crystal	case	theory	remark	surface energy (mean of both faces, relative to the crystal and free HF and H2O at 0 K) [J/m²]	energy relative to the bulk monoclinic (P21/c) phase and free HF and H2O at 0 K [meV per cation]	energy of the crystal that it was cut from relative to the bulk monoclinic (P21/c) phase [meV per cation]	energy change from the bare film (per O replaced by 2 F, taking up HF and giving off H2O, negative if favorable) [eV]	vacuum level at the polarization's positive face minus that at its negative face [eV]	change in ionisation energy from the bare film (from the bulk band edge, mean of both faces) [eV]
isolated slab with 6 metal-atom layers built from bulk ferroelectric Pca21 Hf0.5Zr0.5O2 in the (100) orientation	polar axis c, Hf and Zr in alternate planes, with 1 × (O replaced by 2 F) on each face per 26 Å² cell	HSE06 on r2SCAN+rVV10 geometries	not checked against measurements	-0.07	47.2	66.5	-2.422	-0.20	0.38